amorphous Si36Al35Hf29 oxide by r²SCAN with HSE06's shift (remark: a learned potential made the glass) -> computed Tauc bandgap Eg 5.91 eV, refractive index at 633 nm 1.737
amorphous Si42Al34Sr24 oxide by r²SCAN with HSE06's shift (remark: a learned potential made the glass) -> computed Tauc bandgap Eg 6.20 eV, refractive index at 633 nm 1.584
amorphous tin aluminum oxide (Al/(Sn+Al) = 0.38) by r2SCAN (remark: a learned potential made the glass) -> dielectric constant κ (static) 12.8
amorphous B50Si50 oxynitride with 22% N by r²SCAN+rVV10 (remark: a learned potential made the glass) -> density (d) 2.199 g cm⁻³, Young's modulus 66.4 GPa, average cation coordination 3.46, avg. bond length 1.544 Å, formation energy relative to the pure elements -2.30 eV/atom